First-principles data

[HSE03] BaPbTi2O6 (P4/mmm): calculated energy band gap = 2.87 eV
[MACE-MPA-0 (machine-learned potential)] NbVMn (Imma, #74): frequency of the lowest Γ-point optical mode (negative values denote imaginary frequencies) = 150.6 cm-1
[GGA-PBEsol] 4H-SiC (P63mc), at 5 GPa: calculated smallest direct gap = 3.270 eV [measured: SiC (cubic, F-43m) at ambient pressure: smallest direct gap 6.0 eV (300 K)]
[PET-OMat-S (machine-learned potential)] MoSeTe, two-dimensional crystal, biaxial strain ε∥ = +4.5%: energy relative to the unstrained structure = 37.73 meV/atom, average in-plane stress σ2D (+ tensile, − compressive) = 3.615 N/m
[GGA-PBEsol] Ni₃Fe₅ (Cmm2, #35), at a pressure of 12 GPa: net magnetic moment μ = 1.59 Bohr magnetons per atom [measured: Fe0.625Ni0.375 (alloy) at ambient pressure: saturation moment per atom 1.914 μB (2 K, mean moment, mainly fcc)]
[LDA] MoPt5 (Cm), +3% biaxial strain in the (001) plane: calculated energy band gap = 0.00 eV
[HSE03] cubic Ag2O (Pn-3m), +1.6% uniaxial strain along [110], other dimensions held: calculated energy band gap = 0.84 eV [measured: unstrained Ag2O (Pn-3m): band gap 1.46 eV]
[GGA-PBEsol] Ba₂GaTaO₆ (P4/mmm, #123): compression modulus = 163 GPa